DFT results

Task: estimate the SevenNet-l3i5 (machine-learned potential) result for hcp Cu (112̄0) (slab thickness = 3.8 Å).
Answer: E_surf 1.6 J/m²
In experiments on Cu (Fm-3m), the mean surface energy is 1.65 J/m².

Q: What does PBE give for the (110) surface of VMnB8 [P2/m] (4.9 Å film) (remark: doubtful)?
A: The electronic density of states near the Fermi level (within about 0.2 eV) is 0.270 states/eV per atom.

Task: estimate the PBE0@PBE result for the (010) surface of InGaAl2N4 [Cm] (8.1 Å film).
Answer: theoretical smallest direct gap 3.221 eV

Q: What does PET-OMat-S (machine-learned potential) give for MgZrN2 [R-3m]?
A: The E_form is -1.4 eV per atom.